Simulation summary

* monoclinic CoSO4·H2O (C2/c, no. 15): r2SCAN+U density 3.24 g/cm³, energy above competing phases -24 meV/atom [expt.: density = 3.13 g/cm³ (given as specific gravity)]
* hexagonal CeAuSb (P63/mmc, no. 194): r²SCAN formation energy -1.0 eV/atom